Calculated properties

calcium-doped HfO2, monoclinic P21/c polymorph, 6.25% cation-site substitution, 3.12% of O sites vacant as compensation, zero external stress, random alloy modelled by one Hf30Ca2O62 SQS; DFT (PBEsol) (remark: not checked against measurements); energy relative to the polar o-phase (Pca2_1) -42.9 meV per formula unit